First-principles data

Crystal, Space group, System, Functional, Remark, Result
low-density amorphous structure of InGaZnO4 at 5.53 grams per cubic centimetre, -, "24 Ga atoms, quenched, defect-free, sample ID 3", r²SCAN, not checked against measurements; a learned potential made the glass, "mean initial-state Ga 1s binding-energy shift (of the 19 bonded to 4 O, relative to the mean of all) -0.04 eV; mean initial-state Ga 1s binding-energy shift (of the 5 bonded to 5 O, relative to the mean of all) 0.14 eV"
"In–Lu pair (neutral atoms, isolated)", -, lowest-energy electronic state found, scalar-relativistic r2SCAN, -, energy of the next electron configuration found above the lowest (1.5 Å apart) 0.06 eV; energy of the next electron configuration found above the lowest (1.6 Å apart) 0.14 eV; energy of the next electron configuration found above the lowest (1.8 Å apart) 0.02 eV; energy of the next electron configuration found above the lowest (2 Å apart) 0.28 eV; energy of the next electron configuration found above the lowest (2.2 Å apart) 0.65 eV; energy of the next electron configuration found above the lowest (2.4 Å apart) 0.93 eV
"NH2/H-terminated AlN(10-10) (one NH2 on each surface Al, one H on each surface N)", -, "band of the antisymmetric N-H stretch of weakly hydrogen-bonded NH2 bonded to Al and Hf (one mode per cell) at the reacting site after the step N-H* + Hf(NMe2)4 → N-Hf(NMe2)3* + HNMe2, computational cell 0.9 nm² in area", r2SCAN+rVV10, not checked against measurements; noisy force constants; the product may have lower forms, "infrared intensity (per cell, field normal to the surface) 1.9 km/mol"
Cl⁻ coordination to aqueous [CdCl2(H2O)4] forming [CdCl3(H2O)3]⁻ with loss of H2O, -, -, ωB97M-V/SMD//B3LYP-D4 with no outer waters, this method missed its lab check; the method's mean absolute error on like measurements is 8.1 log units, log10 of the binding constant at 25 °C 6.1; standard Gibbs energy of reaction at 25 °C -35.0 kJ/mol
α-cristobalite SiO2(101) with 4.9 single silanols per nm², -, "Si atom (in a molecule with no bond to the surface; bonded to N and 3 C; one of 2 alike) of intact adsorbed SiMe3(NHSiMe3), coverage 0.61 per nm²", r2SCAN on r2SCAN+rVV10 geometries, -, "Bader charge of Si (ground state) 2.87 e; Bader charge of Si (with the core hole, counting its charge) 2.08 e; adsorbate's gain of Bader electrons with the core hole (which overstates the charge transfer) 0.06; range of the initial-state Si 2p3/2 shifts over the like atoms (highest less lowest) 0.08 eV"
amorphous Ta2O5 with 4.7×10¹⁴ OH/cm², -, "reaction [C5H7O2]* + HfCl4 → Cl* + [C5H7O2]HfCl3* at a full inhibitor layer of acetylacetone (enol) (bound by Hacac + OH* → C5H7O2* + H2O; 3.1 per nm²), less one molecule per cell,, 1.27 nm² periodic slab, gas held at 10 Pa", transition-state theory on rev-vdW-DF2//r2SCAN+rVV10, "not checked against measurements; a higher saddle may lie on the way; from a constrained structure, not a true saddle; one patch of a glass that a learned potential made; the slab has a lower form; with estimated vibrations", log10 of the rate constant of the reaction from the adsorbed state in s⁻¹ (250 °C) -2.9
transition-state structure for vapor-phase formation of NH2SiH2OSiH2OH from NH3 and cyclo-(OSiH2OSiH2), -, singlet path; second reactant: a molecular model of a siloxane ring of two Si; surface modeled: silica, ωB97X-D3(BJ), -, Si-N distance (forming bond) 1.89 Å; Si-N Mayer bond order (forming bond) 0.76
otherwise Cl-covered Si(001) with a (2×1) reconstruction, -, "reaction SiH2Cl2(g) → SiH2Cl* + Cl* (dissociative adsorption) at the two atoms of one dimer (bare Si and bare Si), slab model with a 2.36 nm² lateral cell", HSE06-D3(BJ)//r2SCAN+rVV10 with a CCSD(T) cluster correction, not checked against measurements, adsorption energy before reaction (negative if bound) -0.67 eV; reaction energy (from the separated reactants to the product) -2.31 eV
"TiO2/SiO2 superlattice (anatase structure, (100) orientation)", -, "1 and 1 cation planes in turn, stress-free, space group P21/m, the ideal anatase cell's axes, single domain at 0 K and fixed strain", PBEsol, the same calculation in r2SCAN+rVV10 missed its lab check, mean static permittivity 14.5; static permittivity normal to the layers 15.3; static permittivity along a 15.4; static permittivity along b 17.2; static permittivity along c 10.9
"nitrogen-doped t-HfO2 (P42/nmc), anion-site dopant fraction 9.38%, compensating oxygen-vacancy fraction 4.69% of O sites", -, Hf32O55N6 cell at its equilibrium lattice parameters, LDA, "not checked against measurements; the cell is held, and may deform if free", mean optical permittivity 5.53
gas-phase reaction Al(CH3CH(CH3)O)(CH3)2 → AlH(CH3)2 + CH3C(CH3)O, -, -, ωB97M(2)//PBE0-D3(BJ), the same calculation in ωB97M-V missed its lab check, reaction enthalpy at 298 K 188.3 kJ/mol
ordered Ga0.125Al0.875N, Cm, "Cd-for-Ga substitution (Cd_Ga), alloy with ordered site occupancies", r²SCAN, -, "distance from the Cd atom to its nearest neighbour, N (charge 0) 2.13 Å; displacement of the Cd atom from the lattice site (charge 0) 0.05 Å; distance from the Cd atom to its nearest neighbour, N (charge -1) 2.18 Å; displacement of the Cd atom from the lattice site (charge -1) 0.03 Å"
clean (100)-oriented TiN surface, -, "C atom (bonded to 3 H and C; one of 3 alike) of intact adsorbed NEt3, adsorption density 0.86 nm⁻²", r2SCAN on r2SCAN+rVV10 geometries, -, Bader charge of C (ground state) -0.02 e
second intermediate in the aqueous cleavage of the Si-O bond of SiH2(SiH3)-OH (a cluster model of silicon) by HF, -, "3 further explicit waters, etchant at 1 mol/L, associative path; at this point: adduct", B3LYP-D4/C-PCM, -, Si-O distance (bond to the leaving group) 2.237 Å; Si-F distance (new bond) 1.697 Å; angle between the new bond and the bond to the leaving group 175 degrees
bixbyite In2O3, Ia-3, "vacancy on In's site, S6-symmetric In site, charge -3, no free-carrier scattering, 1e20 defects/cm³", r2SCAN + T-matrix and Boltzmann transport, this method missed its lab check on dopants that give free carriers; the defect's scattering is probably a little low; a lower structure may have been missed; this charge state may not be the stable one, reduction of the lattice thermal conductivity at 300 K 31 %; added thermal resistivity at 300 K 34 m K/kW
reaction Ni(CH2CHCH2)2* + H* → Ni(CH2CHCH2)* + CH3CHCH2* on the Ni(111) surface, -, -, RPBE//rev-vdW-DF2, "the saddle is only one stage's, and another may be higher; DFT didn't follow the whole path", activation barrier from the separately adsorbed reactants 1.10 eV